Calculated properties

Zr3TaN (space group Pm-3m) by SevenNet-0 (machine-learned potential) -> enthalpy of formation -0.64 eV/atom
BaCaZnSn (space group F-43m) by optB88-vdW -> enthalpy of formation -0.54 eV/atom
TaV2C2 (space group R-3m) by r2SCAN-L -> enthalpy of formation -0.59 eV/atom
Cu2MnGeSe3Te (space group Cm) by DFT-PBEsol -> enthalpy of formation -0.18 eV/atom
Al4N3Sb (space group Pmm2) by DFT-PBEsol -> enthalpy of formation -0.81 eV/atom
ZnAl4P4S (space group R3m) by DFT-PBEsol -> enthalpy of formation -0.63 eV/atom
Nb8Te3Se (space group I4mm) by r2SCAN+D3(BJ) -> enthalpy of formation -0.41 eV/atom
TiRh2Al (space group I4/mmm) by OFR2 -> enthalpy of formation -1.01 eV/atom
V3CN2 (space group Amm2) by TM (remark: doubtful: it includes the strain energy of another functional's geometry) -> enthalpy of formation -0.75 eV/atom
LaPdTe (space group P-6m2) by rev-vdW-DF2 -> enthalpy of formation -1.09 eV/atom
LaPtPdIn (space group R3m) by DFT-HSE06 (remark: doubtful: it includes the strain energy of another functional's geometry) -> enthalpy of formation -1.02 eV/atom
Cs2Pb2O3 (space group R-3m) by DFT-PBEsol -> enthalpy of formation -1.27 eV/atom
AgMn2GaTe4 (space group I-42m) by MACE-MPA-0 (machine-learned potential) (remark: not the ground state) -> enthalpy of formation -0.25 eV/atom
Zr4Ni4AlGaSb2 (space group I-4) by DFT-PBEsol -> enthalpy of formation -0.74 eV/atom
B19 CdAu by PET-OMat-S (machine-learned potential) -> enthalpy of formation -0.18 eV/atom; vs measured: CdAu (phase not stated): formation enthalpy = -9.28 kcal/mol (298.15 K)
Ti2CSi (space group Imm2) by PET-MAD-S 1.6 (machine-learned potential) -> enthalpy of formation -0.53 eV/atom